Calculated properties

At the HSE06 hybrid DFT level, Ni5O6 in C2/m shows a cell volume per atom of 9.6 Å³ per atom.